Simulation summary

formula & space group & case & functional & remark & substitution energy [eV] \\
\hline
copper germanium sulfide & Imm2 & Sb substituting for S (Sb(S)) (next to 3 Cu and 1 Ge), 1 in 15 & DFT-PBEsol & - & 1.89 \\
α-iron disilicide & - & Pb substituting for Si (Pb(Si)), 1 in 16 & DFT-HSE06 & - & 3.31 \\
Sn₃Ge₄Si₃ & Imm2 & Ga substituting for Sn (Ga(Sn)) (site 2 of 3), 1 in 9 & DFT-r2SCAN & - & -0.08 \\
Al₂GaInSb₄ & P-42m & Ge substituting for In (Ge(In)), 1 in 6 & DFT-HSE06 & - & 0.52 \\
Ni₄FeZr & F-43m & Pt substituting for Ni (Pt(Ni)), 1 in 16 & SOGGA & doubtful: it includes the strain energy of another functional's geometry & -0.43 \\
Ga₅InP₂As₄ & Pmm2 & Hg substituting for Ga (Hg(Ga)) (site 1 of 5), 1 in 10 & PET-OMat-S (machine-learned potential) & - & 1.47 \\
Ti₃Sr₂BaO₉ & P-3m1 & Hf substituting for Ti (Hf(Ti)) (site 1 of 2), 1 in 6 & PET-MAD-S 1.6 (machine-learned potential) & - & -0.78 \\
FeLa₂LiO₆ & R-3 & Ga substituting for Fe (Ga(Fe)), 1 in 4 & DFT-HSE06 & not the ground state & 2.77 \\
Bi₂AuZr₆ & P31m & Hf substituting for Zr (Hf(Zr)) (11-fold site), 1 in 18 & DFT-HSE06 & - & 0.40 \\
Ga2SbBi & P-4m2 & P substituting for Bi, 1 in 8 & PET-OMAD-S (machine-learned potential) & - & -0.61 \\
Pb3Cd2S5 & C2/m & Sb substituting for Pb (site 1 of 2), 1 in 9 & DFT-r2SCAN & - & 2.06 \\
Sn₃GeSSe₇ & P3m1 & Te substituting for Se (Te(Se)) (site 7 of 7), 1 in 28 & DFT-r2SCAN & doubtful: it includes the strain energy of another functional's geometry & 0.67 \\
Zr3Ag3S8 & R-3m & Li substituting for Ag (6-fold site), 1 in 6 & DFT-HSE06 & - & -2.26 \\
Ti2WCuAl8 & Amm2 & Ga substituting for Al (next to 8 Al, 1 Cu, 2 Ti and 1 W), 1 in 24 & SOGGA11 & doubtful: it includes the strain energy of another functional's geometry & 0.15 \\
BiRhF6 & R-3 & Si substituting for Bi, 1 in 4 & r²SCAN+D3(BJ) & - & -1.76 \\
AlGaCu₂Se₄ & I-42m & Zn substituting for Al (Zn(Al)), 1 in 5 & SevenNet-l3i5 (machine-learned potential) & - & 0.63 \\
Ti₂CaO₄ & Cmcm & Pb substituting for Ti (Pb(Ti)), 1 in 12 & DFT (LDA) & doubtful: it includes the strain energy of another functional's geometry & 6.24 \\
Mo₂TiWS₈ & Pmm2 & Sb substituting for Mo (Sb(Mo)) (site 2 of 2), 1 in 4 & PET-OMAD-S (machine-learned potential) & doubtful: it includes the strain energy of another functional's geometry & 4.12 \\
ilmenite-type ZnGeO3 & R-3 & Pt substituting for Zn, 1 in 8 & DFT (LDA) & doubtful: it includes the strain energy of another functional's geometry & 5.42 \\
MnRh2S4 & I41/amd & Pd substituting for Rh, 1 in 8 & MACE-MPA-0 (machine-learned potential) & - & 0.54 \\
IrWNb₆ & Amm2 & vanadium substituting for Nb (site 1 of 4), 1 in 24 & DFT-HSE06 & - & 0.15 \\
tin ditelluride & C2/m & Sb substituting for Te (Sb(Te)), 1 in 16 & DFT-HSE06 & doubtful: it includes the strain energy of another functional's geometry & 0.24 \\
4Ha-tantalum diselenide & - & vanadium substituting for Ta (site 1 of 3), 1 in 12 & DFT-r2SCAN & doubtful: it includes the strain energy of another functional's geometry & -0.26 \\
LiNbO3-type ZnTiO3 & R3c & Sn substituting for Ti, 1 in 8 & DFT-HSE06 & - & 4.77 \\